Calculated properties

ScSbO3 (space group R3m) / DFT (r2SCAN) / n_o 2.127 / index of refraction for c-polarized light 2.009
BaSrCu2Se2F2 (space group P4mm) / DFT (r2SCAN) / n_o 2.452 / index of refraction for c-polarized light 2.057
dipotassium diselenide (K2Se2) (space group P-62m) / r²SCAN and r²SCAN+rVV10 / n_o 1.712 / index of refraction for c-polarized light 2.093
Ca3La4O9 (space group R3) / DFT (r2SCAN) / n_o 1.963 / index of refraction for c-polarized light 1.938
strontium dithionate (SrS2O6) (space group R3) / r²SCAN and r²SCAN+rVV10 / n_o 1.479 / index of refraction for c-polarized light 1.464
BaAgAuF6 (space group C2) / DFT (r2SCAN) / n (E ∥ b) 1.689 / index of refraction (polarization at polar angle 3° from z, azimuth 0° from x) 1.826 / index of refraction (polarization at polar angle 87° from z, azimuth 180° from x) 2.480
InTaF6 (space group P1) / DFT (r2SCAN) / index of refraction (polarization at polar angle 40° from z, azimuth −129° from x) 1.630 / index of refraction (polarization at polar angle 88° from z, azimuth 139° from x) 1.632 / index of refraction (polarization at polar angle 50° from z, azimuth 48° from x) 1.660
Ga3AsTe2Se (space group Cm) / DFT (r2SCAN) / index of refraction (polarization at polar angle 35° from z, azimuth 0° from x) 3.026 / n (E ∥ b) 3.110 / index of refraction (polarization at polar angle 55° from z, azimuth 180° from x) 3.117
barium hexafluoroarsenate (Ba(AsF6)2) (space group P1) / DFT (r2SCAN) / index of refraction (polarization at polar angle 42° from z, azimuth 174° from x) 1.423 / index of refraction (polarization at polar angle 48° from z, azimuth 6° from x) 1.429 / index of refraction (polarization at polar angle 84° from z, azimuth −89° from x) 1.436
calcium D-gluconate (C12H22CaO14) (space group C2) / r²SCAN and r²SCAN+rVV10 / index of refraction (polarization at polar angle 55° from z, azimuth 0° from x) 1.540 / n (E ∥ b) 1.597 / index of refraction (polarization at polar angle 35° from z, azimuth 180° from x) 1.618
Y3GaO6 (space group Cmc2_1) / DFT (r2SCAN) / index of refraction for a-polarized light 1.950 / n (E ∥ b) 1.946 / index of refraction for c-polarized light 1.985
K2SmP2S7 (space group C2) / r²SCAN and r²SCAN+rVV10 / index of refraction (polarization at polar angle 5° from z, azimuth 180° from x) 1.851 / n (E ∥ b) 2.080 / index of refraction (polarization at polar angle 85° from z, azimuth 0° from x) 2.144